Relaxed structures from a DFT study of these cases:
- an O vacancy with added 2 H near the interface of SiO2 on GaN(1-100)
- an O vacancy near the interface of SiO2 on GaN(1-100)

They can include metastable forms and reference structures, such as a clean host or a free molecule. Learned potentials proposed many of the starting structures, and made any amorphous part.

A periodic cell (Ga80H6N80O69Si35, charge +2), relaxed in r2SCAN:
270
Lattice="12.7344 0 0 0 10.3688 0 -0.7418 0.9081 25.2844" pbc="T T T"
N 10.893 4.72 0.413
Ga 1.394 8.062 0.52
N 1.446 10.052 0.537
Ga 10.902 2.748 0.592
N 1.387 4.758 0.646
N 4.563 4.856 0.579
Ga 10.929 7.959 0.65
Ga 1.399 2.806 0.672
N 7.71 4.635 0.686
Ga 7.732 8.041 0.672
N 10.831 9.913 0.669
Ga 4.581 2.891 0.769
Ga 4.544 8.073 0.763
N 4.61 10.026 0.79
Ga 7.722 2.719 0.923
N 7.687 10.012 0.877
Ga 12.515 0.251 1.485
Ga 9.333 5.38 1.544
Ga 12.482 5.439 1.46
N 12.566 7.396 1.546
N 12.509 2.199 1.56
Ga 6.156 5.44 1.633
Ga 2.959 5.49 1.566
N 9.334 7.328 1.606
N 2.909 7.434 1.616
Ga 9.324 0.231 1.729
Ga 2.971 0.29 1.658
N 2.976 2.241 1.663
N 9.392 2.174 1.709
N 6.149 7.383 1.653
Ga 6.132 0.281 1.813
N 6.098 2.222 1.805
N 12.495 4.794 3.334
Ga 12.501 2.83 3.403
N 2.962 4.816 3.406
N 9.334 4.782 3.409
Ga 9.335 7.98 3.448
Ga 12.53 8.015 3.396
N 12.518 9.978 3.359
Ga 9.357 2.831 3.509
Ga 2.958 2.859 3.483
N 6.139 4.808 3.471
Ga 2.929 8.028 3.459
Ga 6.146 8.007 3.497
N 9.331 9.936 3.522
N 2.952 9.986 3.467
Ga 6.134 2.858 3.586
N 6.135 9.956 3.586
Ga 1.345 5.431 4.319
Ga 10.933 5.425 4.329
Ga 4.525 0.248 4.436
Ga 7.75 0.232 4.446
Ga 10.949 0.226 4.366
Ga 1.344 0.252 4.352
N 1.348 2.208 4.365
N 4.525 2.203 4.443
N 7.759 2.192 4.436
N 10.949 2.184 4.396
Ga 4.535 5.446 4.38
Ga 7.752 5.426 4.376
N 1.351 7.381 4.383
N 4.526 7.391 4.395
N 7.748 7.371 4.404
N 10.946 7.375 4.36
Ga 1.35 2.832 6.201
Ga 10.921 2.827 6.221
N 1.351 4.788 6.177
N 4.546 4.792 6.224
N 7.743 4.783 6.222
N 10.915 4.783 6.185
Ga 1.357 8.013 6.218
Ga 4.535 8.014 6.239
Ga 7.74 8.008 6.241
Ga 10.927 8.007 6.205
N 1.355 9.97 6.198
N 10.928 9.961 6.214
Ga 4.539 2.837 6.258
Ga 7.75 2.829 6.259
N 4.532 9.964 6.26
N 7.739 9.96 6.272
N 2.935 2.188 7.14
N 12.503 2.186 7.142
Ga 2.94 5.424 7.119
Ga 6.148 5.422 7.141
Ga 9.336 5.418 7.139
Ga 12.498 5.42 7.117
Ga 2.935 10.601 7.146
Ga 12.511 10.6 7.134
N 6.147 2.19 7.162
N 9.34 2.187 7.185
N 2.941 7.375 7.173
N 6.135 7.373 7.159
N 9.341 7.371 7.159
N 12.508 7.371 7.158
Ga 6.133 10.601 7.158
Ga 9.342 10.599 7.153
Ga -0.247 2.828 8.957
Ga 2.946 2.824 8.954
Ga 6.153 2.831 8.982
Ga 9.321 2.825 9.017
N -0.248 4.78 8.971
N 2.945 4.78 8.966
N 6.153 4.784 8.995
N 9.328 4.776 8.993
Ga -0.226 8.006 8.99
Ga 2.945 8.007 9.016
Ga 6.13 8.006 8.992
Ga 9.332 8.01 8.992
N -0.227 9.956 8.976
N 2.944 9.954 8.987
N 6.128 9.957 8.993
N 9.327 9.966 9.002
N 1.344 2.156 9.85
N 4.549 2.162 9.865
Ga 1.35 5.432 9.872
Ga 4.54 5.427 9.881
Ga 7.749 5.404 9.933
Ga 10.905 5.405 9.927
N 7.729 7.359 9.914
N 10.927 7.358 9.941
Ga 1.361 10.566 9.911
Ga 4.532 10.571 9.912
Ga 7.713 10.608 9.894
Ga 10.931 10.598 9.896
N 7.72 2.201 9.971
N 10.923 2.191 9.951
N 1.347 7.378 9.973
N 4.546 7.378 9.962
Ga 1.34 2.838 11.606
Ga 4.566 2.822 11.64
N 1.315 4.78 11.687
N 4.563 4.772 11.7
Ga 7.725 8.017 11.712
N 7.691 9.969 11.719
N 10.938 9.952 11.726
Ga 7.699 2.844 11.813
Ga 10.913 2.844 11.768
N 7.776 4.789 11.811
N 10.88 4.786 11.803
Ga 1.346 7.987 11.831
Ga 4.549 8.002 11.811
Ga 10.925 8.001 11.752
N 1.374 9.936 11.757
N 4.517 9.953 11.762
N 2.925 2.217 12.546
Ga 9.313 10.581 12.592
N -0.174 2.133 12.7
N 9.322 2.148 12.655
Ga 2.932 5.269 12.728
Ga -0.239 5.391 12.676
Ga 6.14 5.396 12.658
N 2.951 7.242 12.701
N 9.315 7.416 12.683
Ga -0.216 10.506 12.7
Ga 6.112 10.551 12.712
N 6.072 2.163 12.777
Ga 9.33 5.432 12.837
N 6.171 7.347 12.771
Ga 2.944 10.585 12.751
N -0.25 7.329 12.872
H 9.332 2.431 13.636
H 2.927 7.571 13.667
Si 2.982 3.219 13.972
O 6.113 4.488 14.242
O 9.281 9.798 14.212
H 2.915 10.195 14.247
Si -0.022 2.843 14.255
O -0.151 4.417 14.252
Si 9.293 8.2 14.278
O -0.164 9.599 14.303
O 6.067 9.595 14.284
Si 5.798 2.928 14.356
Si 6.407 8.037 14.392
Si 12.216 8.046 14.5
O 9.503 4.949 14.614
O 4.233 2.724 14.845
O 1.616 2.622 14.885
O 7.903 7.678 14.935
O 10.679 7.727 14.961
O 11.916 1.941 15.299
O 5.463 7.236 15.447
O 6.571 2.131 15.5
H 1.771 2.033 15.649
O 0.289 7.347 15.739
O 3.053 6.21 15.957
Si 9.43 4.672 16.197
Si 4.225 7.285 16.418
O 8.029 3.973 16.578
O 3.723 8.834 16.554
O 10.611 3.65 16.693
Si 11.525 2.36 16.815
Si 7.302 2.583 16.86
O 8.292 1.343 17.095
O 9.565 5.885 17.253
Si 0.211 7.451 17.359
O 10.845 1.091 17.537
O 2.497 10.885 17.521
O 0.187 2.646 17.618
Si 2.794 5.853 17.565
O 0.523 9.02 17.686
Si 3.692 9.797 17.823
O 1.379 6.5 17.99
O 4.156 6.736 17.976
O 6.341 2.775 18.138
O 2.96 4.343 18.059
O 11.584 7.147 18.13
Si 9.377 1.085 18.233
Si 1.349 10.116 18.448
O 5.117 10.039 18.463
Si 10.164 6.517 18.609
O 9.09 10.066 18.927
O 9.047 7.563 19.109
Si 0.353 2.33 19.216
O 2.668 9.257 19.183
O 9.327 2.323 19.283
O 0.498 0.698 19.373
Si 3.076 3.659 19.542
O 4.274 2.594 19.615
Si 5.897 2.565 19.67
O 1.698 2.911 19.818
O 10.469 5.601 19.93
Si 8.614 8.883 19.897
O 11.831 2.909 19.987
Si 5.778 9.998 19.992
O 6.989 8.949 20.08
O 6.334 1.112 20.243
Si 10.375 2.444 20.523
O 6.5 3.642 20.686
O 3.246 4.76 20.676
O 3.292 7.302 20.813
Si 3.104 8.868 20.826
O 4.52 9.629 20.961
O 10.573 0.959 21.068
O 8.18 5.621 21.144
O 5.516 6.002 21.207
Si 9.74 5.196 21.338
O 9.368 9.024 21.324
O 9.839 3.582 21.509
Si 6.746 4.991 21.531
Si 3.921 5.971 21.467
O 11.984 9.078 21.698
O 1.858 9.315 21.678
Si 10.606 9.925 21.872
O 10.383 5.818 22.708
Si 0.533 9.415 22.658
O 3.482 5.868 23.022
O 0.314 10.998 22.994
O 6.749 4.755 23.129
O 10.555 10.396 23.403
O 2.626 0.867 23.786
O 8.22 11.086 23.804
O 5.429 11.101 23.851
O 8.293 6.661 23.955
O 0.659 8.553 24.004
Si 9.898 6.497 24.117
O 5.633 6.843 24.101
Si 1.098 1.326 24.21
Si 9.743 1.058 24.319
O 0.825 2.893 24.337
Si 6.92 5.904 24.256
Si 4.04 6.652 24.329
O 10.115 2.616 24.356
O 10.495 7.945 24.371
O 3.483 8.141 24.448
H 7.039 8.762 24.446
Si 6.857 1.207 24.522
Si 4.019 1.309 24.465
O 4.035 2.907 24.502
O 6.932 2.784 24.628
H 0.674 5.985 24.957

A periodic cell (Ga80H6N80O69Si35, charge +2), relaxed in r2SCAN:
270
Lattice="12.7344 0 0 0 10.3688 0 -0.7418 0.9081 25.2844" pbc="T T T"
N 10.891 4.721 0.408
Ga 1.393 8.066 0.523
N 1.447 10.056 0.537
Ga 10.902 2.75 0.587
N 1.388 4.762 0.644
N 4.564 4.859 0.584
Ga 10.931 7.96 0.644
Ga 1.4 2.809 0.669
N 7.71 4.641 0.687
Ga 7.731 8.044 0.67
N 10.832 9.915 0.666
Ga 4.581 2.894 0.768
Ga 4.543 8.076 0.76
N 4.61 10.029 0.788
Ga 7.722 2.723 0.92
N 7.688 10.015 0.876
Ga 12.515 0.255 1.482
Ga 9.334 5.384 1.541
Ga 12.482 5.442 1.456
N 12.565 7.399 1.546
N 12.51 2.203 1.557
Ga 6.156 5.445 1.634
Ga 2.958 5.494 1.566
N 9.335 7.332 1.602
N 2.909 7.438 1.616
Ga 9.325 0.235 1.726
Ga 2.972 0.294 1.657
N 2.976 2.245 1.662
N 9.392 2.178 1.705
N 6.148 7.388 1.651
Ga 6.132 0.285 1.811
N 6.099 2.226 1.803
N 12.495 4.799 3.331
Ga 12.502 2.835 3.4
N 2.963 4.821 3.406
N 9.336 4.787 3.406
Ga 9.338 7.985 3.444
Ga 12.53 8.02 3.394
N 12.52 9.983 3.358
Ga 9.359 2.836 3.505
Ga 2.959 2.864 3.482
N 6.139 4.813 3.471
Ga 2.93 8.034 3.459
Ga 6.146 8.012 3.495
N 9.333 9.941 3.519
N 2.954 9.991 3.466
Ga 6.136 2.863 3.583
N 6.136 9.962 3.585
Ga 1.345 5.436 4.317
Ga 10.935 5.43 4.328
Ga 7.752 0.238 4.442
Ga 10.951 0.232 4.365
Ga 1.345 0.258 4.35
Ga 4.526 0.254 4.434
N 1.349 2.214 4.363
N 4.527 2.209 4.441
N 7.761 2.197 4.432
N 10.95 2.189 4.394
Ga 7.754 5.432 4.372
Ga 4.535 5.452 4.379
N 1.351 7.387 4.382
N 4.527 7.397 4.394
N 7.75 7.377 4.4
N 10.947 7.38 4.359
Ga 1.351 2.838 6.199
Ga 10.924 2.833 6.218
N 1.352 4.794 6.175
N 4.547 4.799 6.222
N 7.745 4.79 6.217
N 10.916 4.79 6.184
Ga 1.358 8.02 6.216
Ga 4.536 8.021 6.237
Ga 7.743 8.016 6.237
Ga 10.93 8.014 6.203
N 1.357 9.976 6.197
N 10.931 9.968 6.213
Ga 4.541 2.845 6.255
Ga 7.753 2.836 6.255
N 4.535 9.972 6.258
N 7.742 9.967 6.269
N 2.939 2.195 7.138
N 12.505 2.192 7.139
Ga 2.939 5.431 7.116
Ga 6.151 5.43 7.134
Ga 9.337 5.425 7.135
Ga 12.501 5.427 7.117
Ga 2.937 10.609 7.144
Ga 12.514 10.607 7.134
N 6.15 2.197 7.158
N 9.341 2.194 7.182
N 2.943 7.383 7.171
N 6.138 7.381 7.155
N 9.342 7.378 7.156
N 12.51 7.377 7.156
Ga 6.136 10.609 7.153
Ga 9.345 10.606 7.151
Ga -0.246 2.835 8.955
Ga 2.948 2.833 8.951
Ga 6.156 2.841 8.976
Ga 9.329 2.833 9.014
N -0.246 4.788 8.97
N 2.945 4.789 8.964
N 6.157 4.793 8.988
N 9.325 4.784 8.989
Ga -0.223 8.012 8.989
Ga 2.945 8.016 9.013
Ga 6.134 8.016 8.987
Ga 9.337 8.018 8.989
N -0.222 9.963 8.976
N 2.947 9.963 8.986
N 6.134 9.967 8.989
N 9.331 9.975 9
N 1.35 2.162 9.843
N 4.558 2.173 9.863
N 10.924 2.2 9.948
Ga 1.35 5.437 9.878
Ga 4.543 5.44 9.866
Ga 7.75 5.413 9.927
Ga 10.905 5.414 9.923
N 7.731 7.367 9.912
N 10.928 7.368 9.937
Ga 1.364 10.573 9.914
Ga 4.537 10.582 9.904
Ga 7.719 10.615 9.889
Ga 10.937 10.608 9.898
N 7.722 2.209 9.969
N 1.35 7.386 9.974
N 4.549 7.39 9.956
Ga 1.327 2.833 11.602
Ga 4.558 2.847 11.632
N 1.319 4.782 11.694
N 4.572 4.79 11.683
Ga 7.734 8.026 11.708
Ga 10.934 8.011 11.749
N 7.699 9.979 11.717
N 10.947 9.961 11.727
Ga 7.72 2.855 11.8
Ga 10.93 2.851 11.774
N 7.769 4.796 11.816
N 10.871 4.796 11.786
Ga 1.343 7.997 11.833
Ga 4.549 8.014 11.802
N 1.38 9.948 11.765
N 4.524 9.965 11.754
N 2.95 2.232 12.536
Ga 6.135 5.418 12.64
Ga 9.326 10.59 12.591
N -0.179 2.152 12.687
N 9.325 2.156 12.652
Ga 2.95 5.285 12.719
Ga -0.248 5.39 12.682
N 2.958 7.255 12.696
N 9.319 7.425 12.68
Ga -0.212 10.536 12.716
Ga 6.118 10.538 12.699
Ga 2.947 10.601 12.748
N 6.074 2.163 12.794
Ga 9.338 5.44 12.831
N 6.174 7.362 12.769
N -0.249 7.332 12.863
H 9.355 2.443 13.633
H 2.936 7.583 13.663
Si 2.821 3.243 13.95
O -0.289 4.432 14.244
O 6.007 4.498 14.24
O 9.278 9.804 14.21
H 2.986 10.229 14.249
Si 0.024 2.867 14.274
Si 5.851 2.932 14.334
Si 9.299 8.207 14.276
O -0.161 9.596 14.299
O 6.063 9.605 14.288
Si 6.41 8.046 14.394
Si 12.222 8.045 14.493
O 9.421 4.953 14.609
O 1.574 2.69 14.806
O 4.176 2.727 14.89
O 7.906 7.691 14.934
O 10.682 7.727 14.957
O 11.871 1.956 15.256
O 5.473 7.231 15.442
H 4.018 2.031 15.549
O 6.45 2.138 15.572
O 0.299 7.336 15.724
O 3.08 6.169 15.956
Si 9.387 4.659 16.189
Si 4.238 7.257 16.42
O 7.955 3.989 16.557
O 3.729 8.802 16.566
O 10.521 3.599 16.679
Si 11.494 2.34 16.773
Si 7.271 2.595 16.902
O 8.266 1.357 17.086
O 9.547 5.864 17.252
Si 0.224 7.429 17.344
O 10.82 1.058 17.498
O 2.547 10.857 17.55
O 0.11 2.678 17.623
Si 2.808 5.822 17.565
O 0.544 8.994 17.678
Si 3.696 9.732 17.862
O 1.389 6.469 17.974
O 4.167 6.712 17.979
O 2.997 4.318 18.071
O 11.592 7.114 18.108
Si 9.367 1.078 18.215
O 6.32 2.766 18.185
Si 1.356 10.108 18.431
O 5.128 9.979 18.486
Si 10.166 6.503 18.595
O 9.04 10.075 18.925
O 9.066 7.569 19.089
Si 0.322 2.326 19.195
O 2.656 9.216 19.2
O 9.333 2.321 19.262
O 0.483 11.059 19.333
Si 3.063 3.63 19.556
Si 5.879 2.532 19.718
O 4.257 2.559 19.655
O 1.676 2.895 19.793
O 10.458 5.591 19.924
Si 8.614 8.872 19.895
O 11.83 2.889 20.029
Si 5.778 9.953 20.02
O 6.992 8.909 20.108
O 6.321 1.073 20.267
Si 10.361 2.434 20.521
O 6.49 3.604 20.731
O 3.222 4.724 20.7
O 3.265 7.267 20.826
Si 3.091 8.836 20.84
O 4.515 9.583 20.981
O 10.534 0.947 21.067
O 8.161 5.612 21.131
O 5.495 5.97 21.209
Si 9.723 5.187 21.329
O 9.374 9.002 21.319
O 9.809 3.573 21.501
Si 6.736 4.976 21.541
Si 3.901 5.94 21.48
O 11.982 9.079 21.698
O 1.855 9.303 21.693
Si 10.6 9.917 21.871
O 10.365 5.812 22.701
Si 0.526 9.412 22.665
O 3.475 5.851 23.039
O 0.31 10.996 22.998
O 6.754 4.759 23.14
O 10.552 10.391 23.403
O 2.626 0.87 23.784
O 5.428 11.104 23.849
O 8.219 11.088 23.802
O 8.29 6.674 23.957
O 0.651 8.55 24.01
Si 9.894 6.497 24.112
O 5.628 6.847 24.098
Si 1.098 1.328 24.21
Si 9.743 1.059 24.315
O 0.825 2.895 24.335
Si 6.919 5.915 24.26
Si 4.036 6.651 24.333
O 10.117 2.617 24.352
O 10.499 7.942 24.366
O 3.477 8.139 24.448
H 7.033 8.767 24.444
Si 6.857 1.209 24.52
Si 4.019 1.313 24.464
O 4.036 2.91 24.501
O 6.932 2.785 24.627
H 0.675 5.99 24.956

A periodic cell (Ga80H6N80O69Si35, charge +1, net moment 1 μB), relaxed in r2SCAN:
270
Lattice="12.7344 0 0 0 10.3688 0 -0.7418 0.9081 25.2844" pbc="T T T"
N 10.894 4.724 0.414
Ga 10.906 2.752 0.596
Ga 10.935 7.956 0.649
Ga 1.394 8.062 0.625
N 1.467 10.051 0.607
Ga 1.407 2.814 0.685
N 7.714 4.635 0.71
N 1.401 4.767 0.678
N 4.582 4.862 0.669
Ga 7.735 8.036 0.692
N 10.852 9.911 0.659
Ga 4.597 2.903 0.814
Ga 4.553 8.084 0.818
N 4.627 10.036 0.836
Ga 7.733 2.72 0.946
N 7.7 10.002 0.908
Ga 12.522 0.259 1.497
Ga 9.34 5.384 1.546
Ga 12.482 5.444 1.468
N 12.514 2.209 1.577
Ga 2.968 5.501 1.611
N 9.339 7.331 1.621
N 12.546 7.394 1.595
Ga 9.345 0.233 1.726
Ga 2.989 0.302 1.696
N 9.406 2.177 1.731
N 2.983 2.253 1.69
Ga 6.177 5.447 1.675
N 2.923 7.441 1.688
N 6.163 7.39 1.697
Ga 6.153 0.287 1.842
N 6.117 2.225 1.843
Ga 12.507 2.844 3.414
N 9.34 4.795 3.425
N 12.5 4.806 3.355
Ga 12.524 8.027 3.424
N 12.523 9.992 3.381
Ga 9.365 2.843 3.522
Ga 2.965 2.874 3.507
N 2.968 4.829 3.452
N 6.151 4.819 3.514
Ga 2.941 8.046 3.509
Ga 6.156 8.021 3.527
Ga 9.337 7.991 3.454
N 9.34 9.948 3.53
N 2.966 10.003 3.508
Ga 6.148 2.871 3.614
N 6.146 9.969 3.619
Ga 1.346 5.45 4.341
Ga 10.938 5.44 4.341
Ga 10.953 0.246 4.372
Ga 1.35 0.271 4.368
N 1.353 2.226 4.385
N 10.956 2.201 4.413
Ga 7.764 5.442 4.401
Ga 4.545 5.462 4.41
N 1.352 7.4 4.412
N 4.54 7.407 4.434
N 7.756 7.386 4.432
N 10.94 7.387 4.375
Ga 7.763 0.248 4.46
Ga 4.539 0.268 4.461
N 4.535 2.222 4.469
N 7.772 2.206 4.462
Ga 1.357 2.859 6.215
Ga 10.925 2.852 6.231
N 1.358 4.814 6.204
N 7.747 4.805 6.25
N 10.92 4.806 6.204
Ga 1.363 8.04 6.238
Ga 10.921 8.032 6.202
N 1.363 9.996 6.217
N 10.928 9.986 6.219
Ga 4.548 2.861 6.278
Ga 7.756 2.851 6.278
N 4.554 4.814 6.256
Ga 4.546 8.038 6.267
Ga 7.741 8.03 6.263
N 4.543 9.988 6.285
N 7.743 9.981 6.291
Ga 12.51 0.267 7.128
N 12.508 2.219 7.149
Ga 12.503 5.448 7.133
Ga 2.947 5.456 7.138
N 12.5 7.396 7.142
Ga 2.945 0.26 7.158
Ga 9.347 0.258 7.16
N 2.944 2.216 7.156
N 6.153 2.214 7.187
N 9.346 2.214 7.195
Ga 6.154 5.446 7.168
Ga 9.343 5.444 7.155
N 2.952 7.406 7.196
N 6.136 7.397 7.198
N 9.346 7.395 7.164
Ga 6.14 10.624 7.179
Ga -0.248 2.867 8.962
Ga 2.961 2.861 8.966
Ga 6.157 2.854 9.007
Ga 9.325 2.857 9.025
N -0.237 4.816 8.996
N 2.955 4.816 8.988
N 6.155 4.81 9.025
N 9.334 4.807 9.007
Ga 2.953 8.044 9.039
Ga 6.13 8.031 9.035
Ga 9.336 8.042 8.987
Ga -0.251 8.052 8.953
N -0.231 10 8.962
N 2.951 9.991 9
N 6.131 9.981 9.016
N 9.329 9.997 9.002
N 1.355 2.225 9.848
N 4.553 2.191 9.894
N 10.922 2.23 9.943
Ga 10.911 5.447 9.94
Ga 1.359 5.472 9.884
Ga 4.547 5.457 9.9
N 1.317 7.41 9.894
N 7.748 7.382 9.906
N 10.929 7.399 9.927
Ga 1.354 10.637 9.878
Ga 4.538 10.593 9.937
Ga 7.723 10.641 9.902
Ga 10.932 10.642 9.893
N 7.727 2.23 9.981
Ga 7.759 5.429 9.951
N 4.532 7.404 10.039
Ga 1.348 2.879 11.621
Ga 4.568 2.841 11.679
N 4.565 4.803 11.732
N 1.387 4.857 11.747
Ga 10.946 8.046 11.737
Ga 1.303 8.081 11.717
Ga 7.785 8.054 11.694
N 1.338 10.023 11.701
N 7.714 10.002 11.717
N 10.944 9.993 11.711
Ga 7.711 2.857 11.833
Ga 10.924 2.885 11.766
N 7.789 4.799 11.822
N 10.902 4.83 11.802
N 4.529 9.961 11.789
Ga 4.597 8.024 11.925
N 2.931 2.235 12.531
N -0.177 2.2 12.631
Ga 9.334 10.623 12.594
N 9.336 2.183 12.656
Ga -0.228 5.432 12.718
Ga 3 5.415 12.651
Ga 6.178 5.41 12.685
N 6.285 7.356 12.724
N 9.36 7.453 12.672
Ga -0.227 10.588 12.691
Ga 2.916 10.567 12.716
Ga 6.139 10.555 12.733
N 6.076 2.164 12.781
Ga 9.35 5.468 12.839
N -0.237 7.373 12.832
H 2.596 7.632 13.546
H 9.374 2.459 13.64
N 3.482 7.117 13.558
Si 2.86 2.823 14.135
H 2.837 4.383 14.07
Si -0.017 2.843 14.248
O -0.164 4.433 14.249
O 5.924 4.467 14.224
O 9.325 9.831 14.204
H 2.857 10.246 14.213
Si 9.366 8.237 14.273
O -0.125 9.643 14.258
O 6.154 9.555 14.269
Si 5.753 2.889 14.372
Si 6.533 8.003 14.373
Si 12.273 8.092 14.474
O 9.396 4.987 14.602
O 1.477 2.449 14.824
O 4.223 2.525 14.878
O 10.743 7.761 14.944
O 8.011 7.685 14.954
O 11.636 1.98 15.064
O 5.608 7.052 15.291
Si 4.017 7.228 15.263
O 6.588 2.152 15.498
O 0.35 7.338 15.659
O 3.787 8.717 15.874
O 3.26 6.085 16.103
Si 9.299 4.687 16.187
Si 11.342 2.295 16.627
O 10.351 3.539 16.625
O 7.846 4.098 16.567
Si 7.227 2.659 16.897
O 8.233 1.446 17.148
O 9.542 5.875 17.244
O 0.009 2.705 17.305
Si 0.208 7.456 17.303
O 10.754 1.006 17.399
Si 3.952 9.067 17.468
O 0.481 9.028 17.561
Si 2.928 6.257 17.708
O 2.839 10.208 17.749
O 1.337 6.443 17.883
O 11.574 7.11 18.062
O 5.347 9.556 18.127
Si 9.351 1.076 18.218
O 6.267 2.844 18.166
O 3.683 7.615 18.165
O 3.525 4.995 18.487
Si 1.443 9.886 18.522
Si 10.166 6.505 18.592
Si 0.425 2.417 18.844
O 8.99 10.068 18.898
O 0.734 0.85 19.038
O 1.708 3.287 19.147
O 9.072 7.561 19.116
O 9.439 2.277 19.302
O 4.188 2.652 19.613
Si 3.122 3.848 19.567
Si 5.785 2.447 19.656
O 1.83 8.926 19.735
Si 5.685 9.741 19.733
O 11.98 2.897 19.815
O 10.442 5.576 19.914
Si 8.604 8.876 19.899
O 6.112 0.909 19.987
O 6.991 8.859 20.141
Si 10.588 2.394 20.447
O 4.343 9.407 20.602
O 6.473 3.345 20.819
O 3.219 7.088 20.942
Si 2.914 8.66 20.891
O 10.845 0.901 20.973
O 3.044 4.492 21.035
O 8.145 5.354 21.136
O 5.406 5.7 21.247
Si 9.748 5.09 21.313
O 9.457 9.055 21.275
O 10.069 3.506 21.489
Si 6.697 4.76 21.569
Si 3.817 5.772 21.616
O 12.082 8.989 21.792
Si 10.731 9.905 21.832
O 2.087 9.095 22.195
O 10.327 5.786 22.694
Si 0.6 9.28 22.817
O 0.344 10.874 23.113
O 6.742 4.693 23.191
O 3.449 5.773 23.197
O 10.56 10.437 23.342
O 2.643 0.913 23.85
O 8.225 11.057 23.829
O 5.436 11.096 23.89
O 8.269 6.651 23.961
Si 9.876 6.49 24.096
O 5.624 6.827 24.125
O 0.545 8.428 24.184
Si 9.755 1.055 24.297
Si 1.106 1.303 24.264
Si 6.907 5.881 24.265
O 10.1 2.62 24.369
O 0.788 2.865 24.369
Si 4.04 6.641 24.409
O 10.453 7.945 24.367
Si 6.871 1.187 24.548
Si 4.042 1.327 24.508
O 3.482 8.124 24.539
H 7.015 8.752 24.468
O 4.089 2.923 24.555
O 6.966 2.759 24.671
H 0.696 6.021 24.998
